According to rev-vdW-DF2, a 2-atom Re cluster on bare rutile TiO2(110) (unreacted with the surface) (remark: the same calculation in r2SCAN+rVV10 missed its lab check; the heaped form may be barely stable, or a saddle; depends on the slab's thickness) has an energy of the heaped or upright form less the flat-lying form of 1.65 eV. According to r²SCAN+rVV10, the Ni_3 cluster on α-cristobalite SiO2(101) (2.4 OSiMe3/nm², 2.4 OH/nm²) (not reacted with the substrate) (remark: this method missed its lab check; an atom lies within the surface; may include a change of the surface itself; rests on an intact structure that is metastable against reacting with the surface) has an energy of the heaped or upright form less the flat-lying form of 0.25 eV.